Computed values

Q: What does r²SCAN give for triclinic Mg12CSe11 in #1 (near pair)?
A: The shortest C–C distance is 4.064 Å.